{"compound": "(111) surface of iridium with 25% of its fcc hollows occupied by oxygen in a 2×2 superstructure", "system": "Cl atom (bonded to Ir of the surface) of reacted Cl2 (split into 2 × Cl (on Ir)), coverage 0.98 × 10¹⁴ cm⁻²", "method": "PBEsol ΔSCF on r2SCAN+rVV10 geometries", "remark": "other products may be lower", "binding energy of the Cl 2p3/2 photoemission line (zero at the Fermi level, calibrated using one measured line) [eV]": 197.01}
{"compound": "Ru(0001), with a quarter layer of O in hcp hollows (2×2)", "system": "Cl atom (bonded to 3 Ru of the surface) of reacted SiH2Cl2 (split into ClHSi (on O and Ru), H (on Ru) and Cl (on Ru)), coverage 0.99 per nm²", "method": "r2SCAN ΔSCF on r2SCAN+rVV10 geometries", "remark": "its lab check passed, but had no case like this; other products may be lower", "binding energy of the Cl 2p3/2 photoemission line (zero at the Fermi level, calibrated using one measured line) [eV]": 198.53}
{"compound": "pristine RuAl (110) facet", "system": "Cl atom (bonded to Al and 2 Ru of the surface; one of 2 alike) of reacted SOCl2 (split into OS (on Al and Ru) and 2 × Cl (on Al and Ru)), coverage 1.00 × 10¹⁴ cm⁻²", "method": "PBEsol ΔSCF on r2SCAN+rVV10 geometries", "remark": "its lab check passed, but had no case like this; other products may be lower", "binding energy of the Cl 2p3/2 photoemission line (zero at the Fermi level, calibrated using one measured line) [eV]": 198.95}
{"compound": "bare NiSi(010), in the setting Pnma, whose b is the shortest axis", "system": "Cl atom (bonded to W, and to Ni of the surface) of intact adsorbed WOCl4, coverage 0.89 per nm²", "method": "r2SCAN ΔSCF on r2SCAN+rVV10 geometries", "remark": "its lab check passed, but had no case like this; the thin slab distorts; the surface is metastable, as it has a lower form; at best metastable, as a reacted form is lower", "binding energy of the Cl 2p3/2 photoemission line (zero at the Fermi level, calibrated using one measured line) [eV]": 198.61}
{"compound": "SiO₂(101) (α-cristobalite, single SiOH: 4.9 nm⁻²)", "system": "Cl atom (in Cl3H2MoN; bonded to Mo; accepting 2 H bonds from O) of the adsorbed product of the step O-MoCl4* + NH3 → O-MoCl3(NH2)* + HCl (earlier: MoCl5 binds at O-H and loses Cl as HCl), coverage 0.61 × 10¹⁴ cm⁻²", "method": "PBEsol ΔSCF on r2SCAN+rVV10 geometries", "remark": "its lab check passed, but had no case like this; the product may have lower forms", "Cl 2p3/2 core-level binding energy (CLBE, from the surface's pre-adsorption vacuum level, aligned to one measured peak) [eV]": 204.58}
{"compound": "amorphous Al2O3 with 7.2 F per nm²", "system": "Cl atom (bonded to Al; one of 2 alike) of intact adsorbed AlCl3, coverage 0.90 per nm²", "method": "r2SCAN ΔSCF on r2SCAN+rVV10 geometries", "remark": "its lab check passed, but had no case like this; one small patch, and a learned potential made the glass; the surface is metastable, as it has a lower form; a bond of the surface opens", "Cl 2p3/2 core-level binding energy (CLBE, from the surface's pre-adsorption vacuum level, aligned to one measured peak) [eV]": 205.13}
{"compound": "pristine monoclinic HfO₂(1̄11)", "system": "Cl atom (in Cl4Si2; bonded to Si, and to Hf of the surface; one of 2 alike) of reacted Si2Cl6 (split into Cl4Si2 (on Hf and O) and 2 × Cl (on Hf)), coverage 0.76 × 10¹⁴ cm⁻²", "method": "HSE06 ΔSCF on r2SCAN+rVV10 geometries", "remark": "its lab check passed, but had no case like this; other products may be lower", "Cl 2p3/2 core-level binding energy (CLBE, from the surface's pre-adsorption vacuum level, aligned to one measured peak) [eV]": 205.80}
{"compound": "non-crystalline InGaZnO₄ carrying 6.9 OH per nm² of surface", "system": "Cl atom (in Cl3HOTa; bonded to Ta) of the adsorbed product of the step O-TaCl4* + H2O → O-TaCl3(OH)* + HCl (earlier: TaCl5 binds at O-H and loses Cl as HCl), coverage 0.86 × 10¹⁴ cm⁻²", "method": "PBEsol ΔSCF on r2SCAN+rVV10 geometries", "remark": "its lab check passed, but had no case like this; one small patch, and a learned potential made the glass; the surface is metastable, as it has a lower form; the product may have lower forms", "Cl 2p3/2 core-level binding energy (CLBE, from the surface's pre-adsorption vacuum level, aligned to one measured peak) [eV]": 203.97}
{"compound": "pristine aluminum (111) substrate", "system": "Cl atom (bonded to Al of the surface) of reacted SiH2Cl2 (split into ClH2Si (on Al) and Cl (on Al)), coverage 0.91 × 10¹⁴ cm⁻²", "method": "PBEsol ΔSCF on r2SCAN+rVV10 geometries", "remark": "its lab check passed, but had no case like this; other products may be lower", "binding energy of the Cl 2p3/2 photoemission line (zero at the Fermi level, calibrated using one measured line) [eV]": 198.36}
{"compound": "pristine molybdenum (110) substrate", "system": "Cl atom (bonded to Ta) of intact adsorbed TaCl5, coverage 0.89 × 10¹⁴ cm⁻²", "method": "RPBE ΔSCF on r2SCAN+rVV10 geometries", "remark": "its lab check passed, but had no case like this; at best metastable, as a reacted form is lower; a charge-transfer final state, so the main line may lie higher", "binding energy of the Cl 2p3/2 photoemission line (zero at the Fermi level, calibrated using one measured line) [eV]": 197.54}
{"compound": "adsorbate-free Si(100) with buckled Si-Si dimers in a p(2×2) arrangement", "system": "Cl atom (bonded to Si of the surface) of reacted SiCl4 (split into Cl3Si (on Si) and Cl (on Si)), coverage 0.85 × 10¹⁴ cm⁻²", "method": "HSE06 ΔSCF on r2SCAN+rVV10 geometries", "remark": "its lab check passed, but had no case like this; other products may be lower", "Cl 2p3/2 core-level binding energy (CLBE, from the surface's pre-adsorption vacuum level, aligned to one measured peak) [eV]": 203.93}
{"compound": "clean CoSi₂(111) surface with Si–Co–Si trilayer termination", "system": "Cl atom (bonded to Si of the surface) of reacted ClF3 (split into Cl (on Si) and 3 × F (on Si)), coverage 0.91 × 10¹⁴ cm⁻²", "method": "r2SCAN ΔSCF on r2SCAN+rVV10 geometries", "remark": "its lab check passed, but had no case like this; other products may be lower", "binding energy of the Cl 2p3/2 photoemission line (zero at the Fermi level, calibrated using one measured line) [eV]": 198.58}
{"compound": "β-Si₃N₄(0001) (6.0 NH₂/nm², 6.0 NH/nm²)", "system": "Cl atom (in Cl2H2NZr; bonded to Zr; accepting an H bond from N; Cl-Zr 2.52 Å) of the adsorbed product of the step N-ZrCl3* + NH3 → N-ZrCl2(NH2)* + HCl (earlier: ZrCl4 binds at N-H and loses Cl as HCl), coverage 0.67 × 10¹⁴ cm⁻²", "method": "HSE06 ΔSCF on r2SCAN+rVV10 geometries", "remark": "its lab check passed, but had no case like this; the product may have lower forms", "Cl 2p3/2 core-level binding energy (CLBE, from the surface's pre-adsorption vacuum level, aligned to one measured peak) [eV]": 201.89}